Calculated properties

Compound; Symmetry; Method; Result; measured
tantala; P2/m, #10; r²SCAN + spin-orbit coupling; r2SCAN-calculated gap including spin-orbit effects 2.88 eV; Ta2O5 (phase not stated): band gap = 3.9 eV
intermetallic Ba₂Sn; Pnma, #62; r²SCAN; shortest Ba–Sn bond length 3.49 Å; -